DFT results

formula & system & functional & remark & initial-state In 3d binding-energy shift from the perfect crystal (mean over 2 atoms 2.1 Å from the defect's centre) [eV] & initial-state Ga 2p binding-energy shift from the perfect crystal (mean over 2 atoms 3.0 Å from the defect's centre) [eV] \\
\hline
CuAu-I ordered In0.5Ga0.5As & As vacancy, +1 charge state, (001) monolayer superlattice of In and Ga planes approximating the largely random alloy & r2SCAN meta-GGA & such values missed their lab check, which had only other elements; one k-point can split like atoms by about 0.3 eV & 0.52 & 0.70 \\